We ran HSE06 + SOC on holes in Sn5TeS4 [C2/m] and found that its highest power factor over relaxation time (900 K) is 47 ×10¹⁰ W/(m K² s).
When trigonal CsIrPbH6 [#156] is calculated with r²SCAN, the quadrupole coupling size (Ir) is 158 MHz, the highest NQR line (Ir) is 79.0 MHz, the field gradient Vzz (Pb) is 3.87 ×10²¹ V/m² and the field gradient's asymmetry (Pb) is 0.00.
We ran r2SCAN with HSE06 band edges on Ir on Zn's site in ZnInGaO4 [R3m] (remark: further charges may be stable) and found that its zero phonon line (hole capture at charge +2) is 1.51 eV, its relaxation energy (hole capture at charge +2) is 0.93 eV, its mean phonon energy (hole capture at charge +2) is 55 meV, its lower bound on the Huang Rhys factor (hole capture at charge +2) is 16.8 and its classical barrier to nonradiative capture (hole capture at charge +2) is 0.09 eV.
When C6H8Br2HgN2 [P-1] is calculated with r2SCAN+rVV10, the field gradient Vzz (Hg) is -34.1 ×10²¹ V/m², the field gradient's asymmetry (Hg) is 0.42, the quadrupole coupling size (Hg) is 319 MHz and the highest NQR line (Hg) is 164 MHz.
We ran HSE on a film of F-43m ZnS(110) on F-43m SiGe(110), lattice match 2 (remark: this method missed its lab check) and found that its conduction offset (film less substrate) is 0.30 eV.
We ran DD-RSH-CAM on a H interstitial defect in monoclinic Ca2Sb2S5 [#14] and found that its transition level above valence band (+1/-1) is 1.48 eV and its transition level below conduction band (+1/-1) is 0.91 eV.
We ran r²SCAN on iridium-193 Mössbauer spectra of hexagonal Ho5Ir3 [#193] and found that its quadrupole splitting (Ir) is -1.96 mm/s, its field gradient Vzz (Ir) is -11.3 ×10²¹ V/m² and its field gradient's asymmetry (Ir) is 0.91.
When I41md NbAs(001) on top of F-43m InP(110) is calculated with r2SCAN+rVV10, the interface dipole is -0.30 eV.